DFT results

[RPBE on r2SCAN+rVV10 geometries] a shorted capacitor of polar (Pca21) Hf0.5Zr0.5O2 (001) between W(110) electrodes, 8 cation planes thick, ordered alloy, at -1% biaxial strain, bcc W strained to fit the film, abrupt single-domain model, polarization counted from cubic fluorite (remark: the same calculation in r2SCAN+rVV10 missed its lab check; includes any change in the interface's bonding): change in the electron barrier on polarization switching (pointing away from the electrode minus toward it) = -0.38 eV
[r2SCAN+rVV10] zero-bias junction of FE Hf₀.₅Zr₀.₅O₂(001) (Pca2_1) with Ti-terminated TiN(111) on both sides, 8 cation planes thick, ordered alloy, rock-salt TiN strained to fit the film, abrupt single-domain model, polarization counted from cubic fluorite, with 1/6 O added for each outermost cation at its top interface, at the bottom electrode (remark: this method missed its lab check; sensitive to spin; includes any change in the interface's bonding): change in the electron barrier on polarization switching (pointing away from the electrode minus toward it) = 0.56 eV, effective screening length = 0.048 Å
[PBEsol on r2SCAN+rVV10 geometries] Mo(110)/w-Al₀.₆₇Sc₀.₃₃N(0001)/Mo(110) capacitor in short circuit, 8 cation planes thick, ordered alloy with zigzag chains of the rarer cation, bcc Mo strained to fit the film, single domain, with 1/3 O added for each outermost cation at its top interface, at the top electrode (remark: the same calculation in r2SCAN+rVV10 missed its lab check; an interface reacted; includes any change in the interface's bonding): change in the electron barrier on polarization switching (pointing away from the electrode minus toward it) = 0.14 eV
[PBEsol on r2SCAN+rVV10 geometries] a shorted capacitor of polar (Pca21) Hf0.5Zr0.5O2 (001) between Si-ended CoSi2(001) electrodes, 12 cation planes thick, ordered alloy, fluorite-type CoSi2 strained to fit the film, abrupt single-domain model, polarization counted from cubic fluorite (remark: the same calculation in r2SCAN+rVV10 missed its lab check; the electrode is strained by up to 5.1%; includes any change in the interface's bonding): change in the electron barrier on polarization switching (pointing away from the electrode minus toward it) = -0.03 eV
[TASK on r2SCAN+rVV10 geometries] MFM capacitor at 0 V (ferroelectric: tetragonal P4mm PbTiO₃ (001), both electrodes: Au (001)), TiO₂-terminated, 17 cation planes, fcc-Au electrodes strained to the film, abrupt single domain (remark: the same calculation in r2SCAN+rVV10 missed its lab check; the electrode is strained by up to 5.7%; sensitive to the k-mesh; a band edge is near the Fermi level in r2SCAN+rVV10, so carriers may spill into the film; includes any change in the interface's bonding): change in the electron barrier on polarization switching (pointing away from the electrode minus toward it) = 1.06 eV
[RPBE on r2SCAN+rVV10 geometries] a shorted capacitor of wurtzite AlN (0001) between Ru(0001) electrodes, 8 cation planes thick, hcp Ru strained to fit the film, abrupt single-domain model, with 1/3 H added for each outermost cation at its top interface, at the bottom electrode (remark: the same calculation in r2SCAN+rVV10 missed its lab check; sensitive to the k-mesh; includes any change in the interface's bonding): change in the electron barrier on polarization switching (pointing away from the electrode minus toward it) = -0.23 eV
[LDA on r2SCAN+rVV10 geometries] a shorted capacitor of polar (Pca21) ZrO2 (001) between Ta(110) electrodes, 8 cation planes thick, bcc Ta strained to fit the film, abrupt single-domain model, polarization counted from cubic fluorite (remark: the same calculation in r2SCAN+rVV10 missed its lab check; includes any change in the interface's bonding): change in the electron barrier on polarization switching (pointing away from the electrode minus toward it) = -0.42 eV
[TASK on r2SCAN+rVV10 geometries] zero-bias junction of FE ZrO₂(001) (Pca2_1) with Ti-terminated TiN(111) on both sides, 8 cation planes thick, rock-salt TiN strained to fit the film, abrupt single-domain model, polarization counted from cubic fluorite, with 1/2 O removed and 1/2 F added for each outermost cation at its top interface, at the top electrode (remark: the same calculation in r2SCAN+rVV10 missed its lab check; a band edge is near the Fermi level in r2SCAN+rVV10, so carriers may spill into the film; electrons in the film probably pin an interface's barrier; includes any change in the interface's bonding): change in the electron barrier on polarization switching (pointing away from the electrode minus toward it) = 0.12 eV
[RPBE on r2SCAN+rVV10 geometries] shorted thin-film capacitor of wurtzite-structured Al₀.₆₇Sc₀.₃₃N(0001) with Ti-terminated TiN(111) as top and bottom electrodes, 8 cation planes thick, ordered alloy with zigzag chains of the rarer cation, rock-salt TiN strained to fit the film, abrupt single-domain model, with Ru in place of the metal of the electrode's first plane at its top interface, at the top electrode (remark: the same calculation in r2SCAN+rVV10 missed its lab check; the electrode is strained by up to 5.6%; an electrode reconstructed; includes any change in the interface's bonding): change in the electron barrier on polarization switching (pointing away from the electrode minus toward it) = -0.08 eV
[LDA on r2SCAN+rVV10 geometries] slab of Pca2_1 ZrO₂(111) in contact on both sides with the (111) surface of short-circuited gold electrodes, single-domain film of 6 cation layers, sharp interfaces, fcc Au electrodes strained to the film lattice, P relative to cubic fluorite (remark: the same calculation in r2SCAN+rVV10 missed its lab check; the electrode is strained by up to 6.8%; an electrode reconstructed; includes any change in the interface's bonding): change in the electron barrier on polarization switching (pointing away from the electrode minus toward it) = 0.28 eV
[PBEsol on r2SCAN+rVV10 geometries] a shorted capacitor of wurtzite Zn0.67Mg0.33O (0001) between V-ended VN(111) electrodes, 8 cation planes thick, ordered alloy with zigzag chains of the rarer cation, rock-salt VN strained to fit the film, single domain (remark: the same calculation in r2SCAN+rVV10 missed its lab check; an electrode reconstructed; an interface reacted; carriers spilled into the film in r2SCAN+rVV10, so barriers and fields reflect a pinned band edge, not the interface; includes any change in the interface's bonding): change in the electron barrier on polarization switching (pointing away from the electrode minus toward it) = -1.34 eV
[LDA on r2SCAN+rVV10 geometries] capacitor stack at 0 V (film: wurtzite Al₀.₆₇Sc₀.₃₃N (0001), both electrodes: Ru (0001)), 8 cation planes thick, ordered alloy with zigzag chains of the rarer cation, hcp Ru strained to fit the film, abrupt single-domain model, with 2/3 N added for each outermost cation at its top interface, at the top electrode (remark: the same calculation in r2SCAN+rVV10 missed its lab check; includes any change in the interface's bonding): change in the electron barrier on polarization switching (pointing away from the electrode minus toward it) = 0.25 eV
[PBEsol on r2SCAN+rVV10 geometries] shorted capacitor of polar (Pca21) Hf0.5Zr0.5O2 (001) on Ti-ended TiN(111) and under Nb-ended NbN(111), 8 cation planes thick, ordered alloy, rock-salt TiN and rock-salt NbN strained to fit the film, abrupt single-domain model, polarization counted from cubic fluorite, at the top electrode (remark: the same calculation in r2SCAN+rVV10 missed its lab check; an electrode reconstructed; a band edge may be pinned at the Fermi level; electrons in the film probably pin an interface's barrier; includes any change in the interface's bonding): change in the electron barrier on polarization switching (pointing away from the electrode minus toward it) = 0.53 eV
[LDA on r2SCAN+rVV10 geometries] Pt(111)/w-Al₀.₆₇Sc₀.₃₃N(0001)/Pt(111) capacitor in short circuit, 8 cation planes thick, ordered alloy with zigzag chains of the rarer cation, fcc Pt strained to fit the film, abrupt single-domain model, with Mo in place of the metal of the electrode's first plane at its top interface, at the top electrode (remark: the same calculation in r2SCAN+rVV10 missed its lab check; an electrode reconstructed; includes any change in the interface's bonding): change in the electron barrier on polarization switching (pointing away from the electrode minus toward it) = -0.61 eV
[PBEsol on r2SCAN+rVV10 geometries] a shorted capacitor of polar (Pca21) HfO2 (001) between Mo(110) electrodes, 8 cation planes thick, bcc Mo strained to fit the film, abrupt single-domain model, polarization counted from cubic fluorite, with 1/2 O added for each outermost cation at its top interface, at the bottom electrode (remark: the same calculation in r2SCAN+rVV10 missed its lab check; includes any change in the interface's bonding): change in the electron barrier on polarization switching (pointing away from the electrode minus toward it) = -0.53 eV
[spin-polarized r2SCAN+rVV10 on geometries relaxed without spin] shorted thin-film capacitor of wurtzite-structured Al₀.₈₆B₀.₁₄N(0001) with V-terminated VN(111) as top and bottom electrodes, t = 8 cation layers, cation-ordered alloy (minority species in zigzag chains), VN (B1) strained to lattice-match the film, monodomain state (remark: the same calculation in r2SCAN+rVV10 missed its lab check; an interface reacted; sensitive to spin; includes any change in the interface's bonding): change in the electron barrier on polarization switching (pointing away from the electrode minus toward it) = -0.19 eV
[PBEsol with a finer k-mesh on r2SCAN+rVV10 geometries] short-circuited SrVO₃(001)/Hf₀.₅Zr₀.₅O₂(001)/SrVO₃(001) capacitor with a polar Pca2_1 film and VO₂-terminated electrodes, 8 cation planes thick, ordered alloy, cubic perovskite SrVO3 strained to fit the film, abrupt single-domain model, polarization counted from cubic fluorite (remark: the same calculation in r2SCAN+rVV10 missed its lab check; the electrode is strained by up to 6.8%; an electrode reconstructed; sensitive to spin; includes any change in the interface's bonding): change in the electron barrier on polarization switching (pointing away from the electrode minus toward it) = -0.36 eV
[LDA on r2SCAN+rVV10 geometries] slab of Pca2_1 Hf₀.₅Zr₀.₅O₂(111) in contact on both sides with the (111) surface of short-circuited iridium electrodes, 6 cation planes thick, ordered alloy, fcc Ir strained to fit the film, abrupt single-domain model, polarization counted from cubic fluorite, with 1/2 O added and 1/2 H added for each outermost cation at its top interface, at the bottom electrode (remark: the same calculation in r2SCAN+rVV10 missed its lab check; includes any change in the interface's bonding): change in the electron barrier on polarization switching (pointing away from the electrode minus toward it) = -0.08 eV
[LDA on r2SCAN+rVV10 geometries] shorted thin-film capacitor of wurtzite-structured Al₀.₇₅Y₀.₂₅N(0001) with Hf-terminated HfN(111) as top and bottom electrodes, single-domain film of 8 cation layers, zigzag-chain ordering of the minority cation, abrupt interfaces, rocksalt HfN coherently strained to the film (remark: the same calculation in r2SCAN+rVV10 missed its lab check; includes any change in the interface's bonding): change in the electron barrier on polarization switching (pointing away from the electrode minus toward it) = -0.48 eV
[PBEsol with a finer k-mesh on r2SCAN+rVV10 geometries] a shorted capacitor of wurtzite Al0.86Sc0.14N (0001) between Ta-ended TaN(111) electrodes, 8 cation planes thick, ordered alloy with zigzag chains of the rarer cation, rock-salt TaN strained to fit the film, abrupt single-domain model (remark: the same calculation in r2SCAN+rVV10 missed its lab check; an electrode reconstructed; includes any change in the interface's bonding): change in the electron barrier on polarization switching (pointing away from the electrode minus toward it) = -0.17 eV
[spin-polarized r2SCAN+rVV10 on geometries relaxed without spin] MFM capacitor at 0 V (ferroelectric: tetragonal P4mm PbZr₀.₅Ti₀.₅O₃ (001), both electrodes: V (001)), 16 cation planes thick, ending in (Zr,Ti)O2 below and PbO above, ordered alloy, bcc V strained to fit the film, single domain, at the bottom electrode (remark: the same calculation in r2SCAN+rVV10 missed its lab check; the electrode is strained by up to 5.3%; a band edge is near the Fermi level in r2SCAN+rVV10, so carriers may spill into the film; an interface reacted; carriers spilled into the film in r2SCAN+rVV10, so barriers and fields reflect a pinned band edge, not the interface; includes any change in the interface's bonding): change in the electron barrier on polarization switching (pointing away from the electrode minus toward it) = 0.52 eV
[LDA on r2SCAN+rVV10 geometries] a shorted capacitor of wurtzite Al0.86B0.14N (0001) between W(111) electrodes, 8 cation planes thick, ordered alloy with zigzag chains of the rarer cation, bcc W strained to fit the film, abrupt single-domain model (remark: the same calculation in r2SCAN+rVV10 missed its lab check; includes any change in the interface's bonding): change in the electron barrier on polarization switching (pointing away from the electrode minus toward it) = 0.64 eV
[TASK on r2SCAN+rVV10 geometries] short-circuited asymmetric capacitor of tetragonal PbTiO₃ (001) (P4mm) on SrRuO₃(001) with SrO termination, topped by Pd(001), 17 cation planes thick, ending in TiO2, cubic perovskite SrRuO3 and fcc Pd strained to fit the film, abrupt single-domain model, at the bottom electrode (remark: the same calculation in r2SCAN+rVV10 missed its lab check; sensitive to spin; a band edge is near the Fermi level in r2SCAN+rVV10, so carriers may spill into the film; carriers spilled into the film in r2SCAN+rVV10, so barriers and fields reflect a pinned band edge, not the interface; includes any change in the interface's bonding): change in the electron barrier on polarization switching (pointing away from the electrode minus toward it) = 2.05 eV
[r2SCAN+rVV10] shorted capacitor of wurtzite Al₀.₆₇Sc₀.₃₃N (0001) on Mo(110) and under W(110), 8 cation planes thick, ordered alloy with zigzag chains of the rarer cation, bcc Mo and bcc W strained to fit the film, abrupt single-domain model, at the top electrode (remark: this method missed its lab check; includes any change in the interface's bonding): change in the electron barrier on polarization switching (pointing away from the electrode minus toward it) = -0.55 eV, effective screening length = -0.022 Å
[r2SCAN+rVV10] a shorted capacitor of polar (Pca21) Hf0.5Zr0.5O2 (111) between Ru(0001) electrodes, 6 cation planes thick, ordered alloy, hcp Ru strained to fit the film, abrupt single-domain model, polarization counted from cubic fluorite, with Zr in place of all the outermost cations at its top interface, at the top electrode (remark: this method missed its lab check; includes any change in the interface's bonding): change in the electron barrier on polarization switching (pointing away from the electrode minus toward it) = -0.28 eV, effective screening length = -0.034 Å
[r2SCAN+rVV10] zero-bias junction of FE ZrO₂(001) (Pca2_1) with N-terminated WN(0001) on both sides, t_FE = 8 cation layers, WN (NiAs type) strained to the FE, abrupt interfaces, single domain, P referenced to Fm-3m fluorite (remark: this method missed its lab check; the electrode is strained by up to 6.8%; an electrode reconstructed; includes any change in the interface's bonding): change in the electron barrier on polarization switching (pointing away from the electrode minus toward it) = -2.09 eV, effective screening length = -0.112 Å
[PBEsol on r2SCAN+rVV10 geometries] shorted thin-film capacitor of wurtzite-structured Zn₀.₆₇Mg₀.₃₃O(0001) with Al-terminated CoAl(001) as top and bottom electrodes, 8-cation-plane film, minority cations ordered in zigzag chains, CsCl-prototype CoAl strained to the film's in-plane lattice, single domain (remark: the same calculation in r2SCAN+rVV10 missed its lab check; an interface reacted; sensitive to the k-mesh; carriers spilled into the film in r2SCAN+rVV10, so barriers and fields reflect a pinned band edge, not the interface; includes any change in the interface's bonding): change in the electron barrier on polarization switching (pointing away from the electrode minus toward it) = 0.22 eV
[r2SCAN+rVV10] short-circuited SrVO₃(001)/ZrO₂(001)/SrVO₃(001) capacitor with a polar Pca2_1 film and SrO-terminated electrodes, 8 cation planes, Pm-3m perovskite SrVO₃ strained to fit the film, abrupt monodomain, fluorite (cubic) polarization reference (remark: this method missed its lab check; the electrode is strained by up to 6.3%; sensitive to spin; includes any change in the interface's bonding): change in the electron barrier on polarization switching (pointing away from the electrode minus toward it) = -0.57 eV, effective screening length = -0.040 Å
[PBEsol on r2SCAN+rVV10 geometries] shorted thin-film capacitor of wurtzite-structured Ga₀.₆₇Sc₀.₃₃N(0001) with Ta-terminated TaC(111) as top and bottom electrodes, single-domain film of 8 cation layers, zigzag-chain ordering of the minority cation, abrupt interfaces, rocksalt TaC coherently strained to the film (remark: the same calculation in r2SCAN+rVV10 missed its lab check; a band edge may be pinned at the Fermi level; includes any change in the interface's bonding): change in the electron barrier on polarization switching (pointing away from the electrode minus toward it) = 0.77 eV
[LDA on r2SCAN+rVV10 geometries] polar Pca2_1 ZrO₂(001) slab between the (111) faces of two palladium electrodes shorted together, single-domain film of 8 cation layers, sharp interfaces, fcc Pd electrodes strained to the film lattice, P relative to cubic fluorite (remark: the same calculation in r2SCAN+rVV10 missed its lab check; the electrode is strained by up to 5.9%; includes any change in the interface's bonding): change in the electron barrier on polarization switching (pointing away from the electrode minus toward it) = -0.64 eV
[PBEsol on r2SCAN+rVV10 geometries] polar Pca2_1 Hf₀.₅Zr₀.₅O₂(001) slab between the (110) faces of two molybdenum electrodes shorted together, 8 cation planes thick, ordered alloy, bcc Mo strained to fit the film, abrupt single-domain model, polarization counted from cubic fluorite, with Hf in place of all the outermost cations at its top interface, at the top electrode (remark: the same calculation in r2SCAN+rVV10 missed its lab check; includes any change in the interface's bonding): change in the electron barrier on polarization switching (pointing away from the electrode minus toward it) = 0.02 eV
[PBEsol with a finer k-mesh on r2SCAN+rVV10 geometries] Ni(111)/w-ZnO(0001)/Ni(111) capacitor in short circuit, 8 cation layers, fcc nickel pseudomorphic to the film, single ferroelectric domain, abrupt junctions (remark: the same calculation in r2SCAN+rVV10 missed its lab check; a band edge is near the Fermi level in r2SCAN+rVV10, so carriers may spill into the film; includes any change in the interface's bonding): change in the electron barrier on polarization switching (pointing away from the electrode minus toward it) = -0.63 eV